- AsGa6Sb5 (C222): HSE computed energy gap 0.72 eV
- Fe2Mg2OTe3 (P-4m2), spins 90° spiral: HSE largest atomic spin magnetic moment 3.439 Bohr magnetons